First-principles data

| formula | space group | functional | magnetization M [μ_B/atom] |
|---|---|---|---|
| RbSn2IBr4 | #140 | r2SCAN+rVV10 | 0.00 |
| Nb2Te3 | #12 | r2SCAN+rVV10 | 0.00 |